## tetragonal AgBa4 (No. 125)
r²SCAN results
mean Bader basin volume (Ba): 54.2 Å³
mean Bader basin volume (Ag): 53.4 Å³

## monoclinic CeKBr3 (No. 12)
r²SCAN+U results
mean Bader basin volume (K): 21.8 Å³
mean Bader basin volume (Ce): 25.0 Å³
mean Bader basin volume (Br): 41.2 Å³

## CaIr2Zn2B (P4/mmm)
r²SCAN results
mean Bader basin volume (Ca): 13.6 Å³
mean Bader basin volume (Ir): 20.4 Å³
mean Bader basin volume (Zn): 16.3 Å³
mean Bader basin volume (B): 8.2 Å³

## tetragonal GaRh5Ca2P2 (No. 127)
r²SCAN results
mean Bader basin volume (Ca): 11.6 Å³
mean Bader basin volume (Rh): 18.3 Å³
mean Bader basin volume (Ga): 15.2 Å³
mean Bader basin volume (P): 13.2 Å³